| formula | symmetry | case | method | remark | result |
|---|---|---|---|---|---|
| one W atom on free-standing monolayer h-BN with a 21.8° tilt boundary of pentagons and heptagons, with B-B bonds | - | - | rev-vdW-DF2 on r²SCAN+rVV10 geometries | not checked against measurements; assumes that the spin changes freely | barrier to pass through the sheet from where it lands (from above) 0.99 eV; barrier to pass through the sheet from where it lands (from below) 0.76 eV |
| low-density a-InGaZnO4 model with ρ = 5.24 g·cm⁻³ | - | O atom (bonded to 1 In, 1 Ga and 2 Zn; 2.50 Å from the defect) at an O vacancy (charge +2; the missing O was bonded to 2 Ga and 1 Zn; nearest metals Ga at 1.8 Å, Ga at 2.0 Å, Zn at 2.3 Å, Zn at 3.0 Å and Zn at 3.7 Å) | HSE06 on r²SCAN geometries | such values missed their lab check; a learned potential made the glass; includes a lasting rearrangement of the glass | quadrupole coupling C_Q of ¹⁷O 2.72 MHz |
| α-cristobalite SiO2(101) with 4.9 single Si-OH groups per nm² | - | reaction OH* + aniline → NHPh* + H2O (surface group's replacement), 1.63 nm² cell | RPBE//r²SCAN+rVV10 | not checked against measurements | adsorption energy before reaction (negative if bound) -0.14 eV; reaction energy (from the separated reactants to the separated products) 0.61 eV; reaction energy (from the separated reactants to the separated products, at the best site found) 0.59 eV; reaction energy (from the separated reactants to the adsorbed products, before desorption) 0.60 eV; desorption energy of the gaseous product 0.01 eV |
| the gas-phase dissociative electron attachment e⁻ + ZnEt(SMe) → Zn(SMe)⁻ + C2H5 | - | - | CCSD(T)//ωB97X-D3(BJ) | not checked against measurements | thermochemical threshold energy at 0 K 1.26 eV |
| MnP-type ZrTe | Pnma | r2SCAN structure, axes b < c < a | r2SCAN | - | ballistic conductance per area (across the (001) plane) 0.147 ×10¹⁵ S/m²; ballistic conductance per area (across the (100) plane) 0.182 ×10¹⁵ S/m²; ballistic conductance per area (across the (010) plane) 0.203 ×10¹⁵ S/m²; ballistic conductance per area (across the (110) plane) 0.203 ×10¹⁵ S/m²; ballistic conductance per area (across the (101) plane) 0.162 ×10¹⁵ S/m²; ballistic conductance per area (across the (011) plane) 0.193 ×10¹⁵ S/m² |
| amorphous indium gallium oxide with an atomic In:Ga ratio of 1:1 | - | In atom (bonded to 6 O; 2.62 Å from the defect) at interstitial H (charge +1; as a hydroxyl; nearest metals Ga at 2.4 Å, In at 2.6 Å, Ga at 2.9 Å, In at 3.0 Å and In at 3.2 Å) | LAK on r²SCAN geometries | such values missed their lab check, which had only other elements; a learned potential made the glass; the sign means little, as η is near 1 | quadrupole coupling C_Q of ¹¹⁵In 202 MHz |
| gaseous HfCpCl⁺ | - | doublet, cation of: chloro(cyclopentadienyl)hafnium | ωB97X-D3(BJ) | - | shortest Hf-C distance (center to ligand) 2.362 Å; longest Hf-C distance (center to ligand) 2.472 Å; Hf-Cl distance 2.290 Å; Cl-Hf-Cp angle 126 degrees |
| Al2O3 (amorphous) | - | reaction Al-O + H2 → Al-H + H-O of one molecule with one Al-O bond, at one 1.72 Å bond picked for a low transition state, with the attacked Al bonded to 4 O, and the leaving O to 3 Al at angles of 127° and 148° to the bond | r²SCAN+rVV10 | this method missed its lab check on reaction energies; a learned potential made the glass; other bonds change too; the search is unsure in glasses with a metal; the attacked bond doesn't fully break; includes a lasting rearrangement of the glass | free energy of reaction (each gas at 1 bar, 25 °C) 1.31 eV; free energy of reaction (each gas at 1 bar, 400 °C) 1.80 eV; free energy of reaction (each gas at 1 bar, 900 °C) 2.47 eV |
| Si0.5Ge0.5(100)-2×1 capped with one F per dimer atom | - | etch step (*Ge)SiF3 + H(g) → *Ge• + SiHF3(g) (H• breaking the last Si-Ge back bond, from the Si side; once the site has reacted with 2 F2), at a site where one Si atom starts bonded to F at 1.56, F at 1.59, F at 1.59, Ge at 2.36 Å, 1.22 nm² cell | HSE06-D3(BJ)//r²SCAN+rVV10 with a ωB97M-V cluster correction | not checked against measurements; one random arrangement of the alloy | adsorption energy before reaction (negative if bound) 0.00 eV |
| gas-phase dissociative ionization e⁻ + GaMe2(SH) → GaMe(SH) + CH3⁺ + 2 e⁻ | - | - | PBE0-D3(BJ)//ωB97X-D3(BJ) | not checked against measurements | thermochemical threshold energy at 0 K 13.08 eV |
| diamond cubic Si | Fd-3m | Sn on Si's site next to a vacancy of Si, charge -1, spin 1/2, about C2h symmetry, nucleus: Si with 4 Si at 2.36 to 2.39 Å, 3.93 Å from the atom with the most spin, mean of 4 alike | PBEsol on HSE06 geometries | sensitive to the k-mesh; the isotropic part lacks core polarization | isotropic ²⁹Si hyperfine coupling a -6.58 MHz; axial ²⁹Si hyperfine coupling b (A∥ = a + 2b) -1.28 MHz |
| the gas-phase dissociation FeO(OH)⁻ → Fe(OH) + O⁻ | - | - | ωB97M-V//ωB97X-D3(BJ) | not checked against measurements; unsure, as CCSD(T) disagrees; a ground state's spin is unsure | dissociation energy at 0 K 5.10 eV |
| a-HfO2 with a surface OH coverage of 6.7 per nm² | - | reaction O-H* + Hf(NMe2)4 → O-Hf(NMe2)3* + HNMe2 (Hf(NMe2)4 = tetrakis(dimethylamido)hafnium) at a full inhibitor layer of pyrrole (bound by pyrrole + OH* → C4H4N* + H2O; 3.3 per nm²), less one molecule per cell,, 1.19 nm² cell | optB88-vdW//r²SCAN+rVV10 | not checked against measurements; one patch of a glass that a learned potential made; the top may be a constrained point on the way into the layer | transition-state energy (relative to the separated reactants) -1.22 eV; shift of the transition-state energy by the inhibitor (inhibited less uninhibited surface, each at its best site) 0.80 eV |
| Si dangling bond (backed by three O) with added H near the interface of SiO2 on Si(110) | - | 4.3 Å into the amorphous SiO2 from interface 2 | r2SCAN | one site in one model; a lower structure may be missing; the same calculation in HSE06 missed its lab check | passivation reaction energy (negative if exothermic) exchanging atoms with H2 molecules (Fermi level at mid-gap of Si) -1.76 eV |
| Ag at the Σ9 (221)[1-10] symmetric tilt grain boundary in fcc Cu | - | substituting for Cu, 2.61 solute atoms per nm² | r²SCAN + Landauer transport | this method missed its lab check on pure metals' clean boundaries | specific resistance added to the clean boundary's 0.012 fΩ m²; specific resistance 0.260 fΩ m²; mean electron reflection probability 22.9 %; Landauer conductance per area 0.8796 ×10¹⁵ S/m² |
| polar orthorhombic (Pca21) ZrO2 with Ti on 6.25% of the cation sites | - | clamped to the polar phase's (111) plane at +3% biaxial strain, in its own lowest orientation, one quasi-random Zr30Ti2O64 cell | r²SCAN+rVV10 | not checked against measurements; the polar phase is strongly distorted; the best-oriented polar phase is strongly distorted | energy relative to the polar Pca21 film 0.0 meV per formula unit |
| oxygen-vacancy–hydrogen complex near the amorphous SiO2/amorphous InGaZnO4 interface (model no. 2) | - | 3.4 Å into the amorphous InGaZnO4 from interface 2 | r2SCAN | one site in one model; shallow levels aren't counted; the passivant doesn't stay bonded at the defect; includes a wider rearrangement of the stack; its depth differs with its charge | stable charge with the Fermi level at the VBM of amorphous InGaZnO4 3 e; stable charge with the Fermi level at the CBM of amorphous InGaZnO4 1 e |
| F on O's site in amorphous In-Ga-Zn oxide (In:Ga:Zn = 1:3:2) | - | at an O site originally bonded to Ga at 1.79 Å, Zn at 1.94 Å, Zn at 2.10 Å, In at 2.41 Å, Fermi level at the conduction band minimum, against ½F2 and ½O2 | HSE06 (relaxed in HSE06) | a learned potential made the glass; not checked against measurements; one site in one model; the ion has left its site, so it's more like an interstitial near a neutral vacancy | formation energy (charge -1) 0.03 eV |
| gaseous MoCl4(PMe3)2 | - | name: tetrachlorobis(trimethylphosphine)molybdenum | B2GP-PLYP-D3(BJ)//ωB97X-D3(BJ) | not checked against measurements | vertical ionization energy 7.49 eV; adiabatic ionization energy 6.99 eV; vertical electron affinity 2.29 eV; adiabatic electron affinity 2.62 eV; anion vertical detachment energy 2.83 eV |
| Si3H8* dissociation to SiH3SiHSiH3* + H* over Cl-precovered (10.3 nm⁻²), Si-terminated C54-TiSi2(111) | - | 1.36 nm² cell | harmonic transition-state theory on rev-vdW-DF2 | this method missed its lab check on clean surfaces' barriers; the surface itself rearranges; the layer rearranges into a lower form than its reference; an adsorbed state may be short-lived; the layer rearranges into a higher form than its reference, and a lower one may exist; the layer has a lower arrangement that the search missed; counts from the reactant's rearranged layer; the top may be too high, as its layer is in a higher form than the reactant's; may include a further rebuilding of the surface | log10 of the backward rate constant in s⁻¹ (300 °C, per site at unit coverages) -1.8 |
| CH3C(CH3)NC adsorbed on (111)-oriented NiSi with Ni/Si termination after predeposition of 13.0 Si atoms/nm² | - | 1.16 nm² cell | rev-vdW-DF2 | - | net Bader charge on the adsorbate -1.89 e; work function change on adsorption -0.81 eV; highest harmonic wavenumber of the adsorbate 3031 cm-1 |
| O + Te system (two neutral atoms in free space) | - | lowest electronic state found, relative to the separate atoms | scalar-relativistic PBE0 | not checked against measurements | interaction energy (0.5 Å apart) 846.0 eV; interaction energy (0.6 Å apart) 475.8 eV; interaction energy (0.7 Å apart) 282.6 eV; interaction energy (0.8 Å apart) 176.5 eV; interaction energy (0.9 Å apart) 112.7 eV; interaction energy (1 Å apart) 68.39 eV |
| Au3/Rh(111) | - | lowest flat-lying form | PBEsol | - | shortest Au-Au distance within the cluster 2.69 Å; shortest distance to a surface Rh atom 2.65 Å; net Bader charge on the cluster -0.38 e; net Hirshfeld spin moment on the cluster 0.0 μB; adhesion energy against the free cluster frozen in this shape (positive if bound) 6.84 eV |
| the gas-phase dissociative ionization e⁻ + SiI → Si + I⁺ + 2 e⁻ | - | - | CCSD(T)//ωB97X-D3(BJ) | not checked against measurements | thermochemical threshold energy at 0 K 13.21 eV |
| tetragonal (P42/nmc) ZrO2 with Sc on 12.5% of the cation sites and F on 6.25% of the anion sites | - | stress-free, one quasi-random Zr28Sc4O60F4 cell | LDA | not checked against measurements | mean optical permittivity 5.36 |
| gaseous InMe2(AsH3) | - | name: (arsine)dimethylindium | ωB97X-D3(BJ) | - | In-C distance (center to ligand) 2.183 Å; In-As distance 2.864 Å; As-In-C angle 95 degrees; C-In-C angle 120 degrees |
| Si(001)-2×1 with H background coverage around the reaction site and one P surface atom at the nearest like site not bonded to that site | - | reaction SiHCl3(g) → SiHCl2* + Cl* (dissociative adsorption) at the two atoms of one dimer (bare Si and bare Si), no H on P, 2.36 nm² cell | r²SCAN+rVV10 | - | Si-Si distance at the transition state (a bond that the reaction forms) 3.08 Å; Cl-Si distance at the transition state (a bond that the reaction forms) 2.40 Å; Si-Cl distance at the transition state (a bond that the reaction breaks) 2.17 Å; lower bound on the transition state's imaginary frequency 101 cm-1 |
| Mo | No. 229 | unsupported 1.1-nm-thick nanosheet with (100) faces, made, 7 atomic layers, with 10.1 F atoms/nm² adsorbed in an ordered layer on the top face, 300 K, current along [011] | PBEsol on rescaled r²SCAN geometries | not checked against measurements | ballistic conductance per width (Fermi level shifted by -0.2 eV) 12.4 G₀/nm; ballistic conductance per width (Fermi level shifted by -0.1 eV) 12.1 G₀/nm; ballistic conductance per width (Fermi level shifted by +0.1 eV) 12.5 G₀/nm; ballistic conductance per width (Fermi level shifted by +0.2 eV) 12.7 G₀/nm |
| clean Ru(0001) | - | H2O adsorbed on a full inhibitor layer of (dimethylamino)trimethylsilane (bound by SiMe3(NMe2) → SiC5H14N* + ½ H2; 1.9 per nm²), 1.57 nm² cell | transition-state theory on r²SCAN+rVV10 | this method missed its lab check on layers' densities and losses | Arrhenius activation energy of molecular desorption (250 °C) 0.47 eV; log10 of the prefactor of molecular desorption in s⁻¹ (250 °C) 15.8; log10 of the rate constant of molecular desorption in s⁻¹ (150 °C) 10.2; log10 of the rate constant of molecular desorption in s⁻¹ (250 °C) 11.3; log10 of the rate constant of molecular desorption in s⁻¹ (350 °C) 12.0; log10 of the rate constant of molecular desorption in s⁻¹ (450 °C) 12.5 |
| gaseous ZnCl2(NMe3) | - | name: dichloro(trimethylamine)zinc | PBE0-D3(BJ)//ωB97X-D3(BJ) | not checked against measurements | vertical ionization energy 9.74 eV; adiabatic ionization energy (the cation is in loosely held pieces) 8.33 eV; adiabatic electron affinity 0.48 eV; anion vertical detachment energy 1.65 eV |
| anatase-type TiO2 | - | (100) film at -2% biaxial strain, space group Imma, the ideal anatase cell's axes, single domain at 0 K and fixed strain | LDA | the same calculation in r2SCAN+rVV10 missed its lab check | mean static permittivity 45.3; static permittivity normal to the film 72.1; static permittivity along a 72.1; static permittivity along b 39.2; static permittivity along c 24.6 |
| amorphous indium gallium zinc oxide with an atomic ratio of In:Ga:Zn = 2:1:2 | - | O atom (bonded to 1 In and 2 Zn; 3.94 Å from the defect) at an O vacancy (charge 0; the missing O was bonded to 1 In, 1 Ga and 1 Zn; nearest metals Ga at 1.5 Å, Zn at 1.6 Å, In at 2.2 Å, Zn at 3.3 Å and Zn at 3.4 Å) | r2SCAN | not checked against measurements; a learned potential made the glass; with the core hole its sign may differ | initial-state O 1s binding-energy shift (relative to its element's mean in the defect-free film) -0.40 eV; initial-state O 1s binding-energy shift (relative to the same atom without the defect) 0.00 eV |